First-principles data

Calculations on magnesium-doped wurtzite ZnO (33.3% of cation sites) ((0001) film at -3% biaxial strain, one quasi-random Zn32Mg16O48 cell, lowest unconstrained path found for polarization reversal in 48 formula units) with HSE06 on r2SCAN+rVV10 geometries yield a calculated electronic band gap (at the transition state) of 3.24 eV. With harmonic transition-state theory on rev-vdW-DF2, we obtain for the reaction Ti(N(CH3)2)* + H* → Ti* + HN(CH3)2* on Si-terminated C49-TiSi2(021) (axes a < c < b) (remark: this method missed its lab check on barriers) a log10 of the forward rate constant in site⁻¹ s⁻¹ at 200 °C and unit coverages of -9.3, a log10 of the forward rate constant in site⁻¹ s⁻¹ at 300 °C and unit coverages of -5.6, a log10 of the forward rate constant in site⁻¹ s⁻¹ at 400 °C and unit coverages of -3.0 and a log10 of the reverse reaction rate per site in s⁻¹ at unit coverages and 300 °C of 3.5. With HSE06-D3//r2SCAN+rVV10, we obtain for adsorbed MoO₂Cl₂ on unpassivated Si(100) with a p(2×2) buckled-dimer reconstruction (coverage 0.85 per nm², reacted: split into MoO2Cl (on Si) and Cl (on Si), 1 Mo-Cl bond opened) (remark: the same calculation in r2SCAN+rVV10 missed its lab check; other products may be lower) an E_ads for reactive adsorption from the gas phase (negative if exothermic) of -4.59 eV. Calculations on the second transition state in the aqueous cleavage of the Si-O bond of SiF-O at a corner of the cage Si4O6, whose other corners bear H (a cluster model of SiO2) by H3PO4 (3 further explicit waters, etchant at 1 mol/L, associative path; at this point: Si-O forms) with ωB97M-V/SMD//B3LYP-D4 yield a Si(central)–O(leaving) Wiberg index of 0.62, an IAO-derived charge of the silicon center of 1.90 e, a charge of the departing O atom in the intrinsic atomic orbital basis of -1.00 e and a bond order (Wiberg) of the nascent Si–O bond of 0.04. With HSE06-D3(BJ)//r2SCAN+rVV10 with a ωB97M-V cluster correction, we obtain for the etch step (*O)2SiF2 + F(g) → (*O)SiF3 + *O• (F• breaking the Si-O back bond, from the Si side) on amorphous SiO₂ (4.1 F nm⁻²) (at a site where one Si atom starts bonded to F at 1.56, F at 1.58, O at 1.60, O at 1.61 Å, 1.45 nm² cell) (remark: not checked against measurements; one patch of a glass that a learned potential made; one site of one small amorphous model; the surface is metastable, as it has a lower form) an E_ads before reaction (negative = bound) of -0.03 eV and an E(product) − E(separated reactants) of -0.68 eV. With r2SCAN+rVV10//rev-vdW-DF2, we obtain for the surface reaction SiBrCl(a) → SiBr(a) + Cl(a) on the Si termination of TiSi(210) (unit cell axes b < c < a) (remark: not checked against measurements) a reaction energy for separately adsorbed reactants and products of 0.04 eV. Calculations on TeEt2 adsorbed on hydroxylated α-Al2O3(0001), with 15.3 bridging OH per nm² (coverage 0.73 per nm², intact) with r2SCAN+rVV10 yield a deformation energy of the substrate of 0.04 eV, a molecular deformation energy on adsorption of 0.06 eV, an E_int between the deformed adsorbate and surface of -0.79 eV and an adsorption energy contribution from nonlocal vdW correlation of -0.39 eV. With r2SCAN, we obtain for a-In-Ga-Zn-O (In:Ga:Zn = 1:2:1) containing an O_i defect (at a site where it rests at charge 0 as a peroxide ion, with O bonded to Zn at 2.08 Å, Ga at 2.17 Å, In at 2.22 Å, and O bonded to Ga at 2.12 Å, In at 2.18 Å) (remark: a learned potential made the glass; not checked against measurements, and a related check on crystals missed; a single hole may be bound too weakly; one site in one model; a lower form of another sort isn't counted; the holes would rather be in the valence band) an effective U parameter (correlation energy) of -0.68 eV. With LAK on r2SCAN geometries, we obtain for an In atom (bonded to 5 O; 3.48 Å from the defect) at interstitial H (charge -1; as H on metal; nearest metals In at 1.8 Å, Ga at 2.7 Å, Zn at 2.8 Å, Ga at 3.1 Å and In at 3.3 Å) in amorphous InGaZnO4 of low density (4.75 g/cm³) (remark: such values missed their lab check, which had only other elements; a learned potential made the glass; usually not the lowest form at this charge) a ¹¹⁵In quadrupole coupling C_Q (eQV_zz/h) of 248 MHz. With transition-state theory with Eckart tunneling on ωB97M-V//ωB97X-D3(BJ), we obtain for the gas-phase reaction Si(CH3)2(N(CH3)2)2 + Si(CH3)(OSiH3)3 → Si(CH3)3(N(CH3)2) + Si(OSiH3)3(N(CH3)2) (second reactant: a molecular model of a methyl; surface modeled: a low-k organosilicate) (remark: not checked against measurements) a common logarithm of the limiting high-pressure reaction probability per collision at 100 °C of -41.2, a common logarithm of the limiting high-pressure reaction probability per collision at 200 °C of -34.4, a common logarithm of the limiting high-pressure reaction probability per collision at 300 °C of -30.0 and a common logarithm of the limiting high-pressure reaction probability per collision at 400 °C of -26.8. Calculations on an isolated system of one neutral magnesium atom and one neutral tin atom (lowest electronic state found, relative to the separate atoms) with scalar-relativistic LDA (remark: not checked against measurements) yield a two-body interaction energy at 0.2 Å separation of 10691.9 eV, a two-body interaction energy at 0.25 Å separation of 6576.2 eV, a two-body interaction energy at 0.3 Å separation of 4355.5 eV, a two-body interaction energy at 0.35 Å separation of 3035.8 eV, a two-body interaction energy at 0.4 Å separation of 2155.0 eV and a two-body interaction energy at 0.45 Å separation of 1549.0 eV. With rev-vdW-DF2, we obtain for SiH₂OC(CH₃)(CHC(CH₃)(O)) on Mo(110) a length of the O–Si bond in the adsorbed state of 1.89 Å and a longest Si–H bond in the adsorbed species of 1.67 Å. Calculations on H loss from adsorbed cyclopentadienyl to give cyclo[CCHCHCHCH]* and H* on Ru(101̄1) with harmonic transition-state theory on r2SCAN+rVV10//rev-vdW-DF2 (remark: the same calculation in rev-vdW-DF2 missed its lab check on barriers) yield a log10 of the forward rate coefficient in s⁻¹ at 200 °C of 7.2, a log10 of the forward rate coefficient in s⁻¹ at 300 °C of 8.2, a log10 of the forward rate coefficient in s⁻¹ at 400 °C of 9.0 and a log10 of the reverse reaction rate per site in s⁻¹ at unit coverages and 300 °C of 7.0. With harmonic transition-state theory on RPBE//rev-vdW-DF2, we obtain for the reaction CH3CH(CH3)O* → CH3C(CH3)O* + H* on Rh(111) a log10 of the forward rate coefficient in s⁻¹ at 200 °C of 6.2, a log10 of the forward rate coefficient in s⁻¹ at 300 °C of 7.3, a log10 of the forward rate coefficient in s⁻¹ at 400 °C of 8.2 and a log10 of the reverse reaction rate per site in s⁻¹ at unit coverages and 300 °C of 7.7. Calculations on the etch step (*N)3SiF + HF(g) + H2O(g) → (*N)2SiF2 + *NH + H2O(g) (HF breaking the Si-N back bond, with H2O as the proton's relay) on amorphous Si3N4 with 4.3 NH2 and 4.3 NH per nm² (at the Si that starts bonded to F at 1.61, N at 1.74, N at 1.74 and N at 1.75 Å, whose 1.74 Å bond breaks, 1.16 nm² cell) with transition-state theory on HSE06-D3(BJ)//r2SCAN+rVV10 with a CCSD(T) cluster correction (remark: r2SCAN+rVV10 missed its lab check on barriers; a lower path may exist; its edge-sharing tetrahedra may be unusually reactive; one patch of a glass that a learned potential made; one site of one small amorphous model; the surface is metastable, as it has a lower form) yield a log10 of the rate constant in s⁻¹ for passage from the adsorbed state through the TS at 25 °C of -22.6, a log10 of the rate constant in s⁻¹ for passage from the adsorbed state through the TS at 250 °C of -7.4 and a log10 of the rate constant in s⁻¹ for passage from the adsorbed state through the TS at 600 °C of 0.7. Calculations on the (101̄0) 180° domain wall in wurtzite Al₀.₈₃₃Mg₀.₀₈₃Hf₀.₀₈₃N (the zigzag inversion boundary IDB*, one random arrangement of 216 sites) with r2SCAN+rVV10 (remark: not checked against measurements; the path didn't fully converge) yield a mean ΔE_DW,mig (flat wall, single step) of 359 mJ/m². Calculations on an O atom (bonded to 1 In and 2 Ga; 3.08 Å from the defect) at interstitial H (charge +1; as a hydroxyl; nearest metals Ga at 2.3 Å, Zn at 2.5 Å, Ga at 2.5 Å, Ga at 2.5 Å and Zn at 2.8 Å) in amorphous InGaZnO_x (In/Ga/Zn molar ratio 1/4/1) with r2SCAN (remark: such values missed their lab check; a learned potential made the glass) yield a nuclear quadrupole coupling constant C_Q of ¹⁷O of 5.19 MHz and an electric-field-gradient (EFG) asymmetry η of 0.73. With rev-vdW-DF2, we obtain for atomic S adsorbed on Ir(111), with a quarter layer of O in fcc hollows (2×2) (coverage 0.98 per nm²) a shortest S_ads–Ir_surf bond distance of 2.29 Å. Calculations on CH₃ on RhAl(110) with mixed Al/Rh termination (1.01 nm² cell) with rev-vdW-DF2 yield a work function of the adsorbate-covered surface at 9.9 per nm² of 4.31 eV, an average Bader charge per adsorbate at a coverage of 9.9 nm⁻² of -0.32 e, a work function of the adsorbate-covered surface at 10.9 per nm² of 4.13 eV and an average Bader charge per adsorbate at a coverage of 10.9 nm⁻² of -0.32 e. Calculations on the gas-phase dipolar dissociation e⁻ + CaBr → Ca⁺ + Br⁻ + e⁻ with ωB97M-V//ωB97X-D3(BJ) (remark: not checked against measurements) yield a thermochemical reaction threshold ΔE(0 K) of 6.28 eV. With optB88-vdW//rev-vdW-DF2, we obtain for BCl3 adsorbed on Cu(111) (remark: the same calculation in rev-vdW-DF2 missed its lab check) a chemisorption or physisorption energy (negative if bound) of -0.40 eV and a ΔE_form with HCl, BH₃ and H₂ gases as the energy reference of -2.83 eV. Calculations on a polar o-phase (Pca21) HfO₂ (001) film with 6 layers of metal ions and vacuum on both sides (polar axis c, in-plane lattice relaxed, with areas as cut, with 1 × (OH⁻ added on the positive face and H⁺ added on the negative face) per 26 Å² cell) with r2SCAN+rVV10 (remark: the same calculation in HSE06 missed its lab check; sensitive to the arrangement of H; the k-mesh can miss a band edge) yield an E_vac − E_VBM(bulk) at the positive polar surface of 6.87 eV and an IE from the bulk valence band edge (P⁻ face) of 6.75 eV. With PBEsol, we obtain for Va_Au-mediated Ru_Au diffusion in Au (path: the lowest for long-range travel) (remark: a rival form or path lies close; this method missed its lab check) a migration barrier at a hydrostatic volumetric strain of -1.5% of 1.688 eV, a migration barrier at a hydrostatic volumetric strain of +1.5% of 1.540 eV, a migration energy at +2% biaxial strain in the (111) plane for the most favorable orientation of 1.597 eV, a diffusion barrier for the most favourable orientation under uniaxial [100] loading, strain -1% of 1.588 eV and a diffusion barrier for the most favourable orientation under uniaxial [100] loading, strain +1% of 1.546 eV. With transition-state theory on optB88-vdW//r2SCAN+rVV10, we obtain for tetrakis(dimethylamido)zirconium adsorbed on a full inhibitor layer of butanethiol (bound by BuSH → C4H9* + S* + ½ H2; 2.7 per nm²) on clean (110) surface of tungsten (1.48 nm² cell, gas at 10 Pa) (remark: not checked against measurements; with estimated vibrations) a log10(equilibrium coverage) of the molecularly adsorbed species at 250 °C, as a fraction of sites and with reactions neglected of -6.6.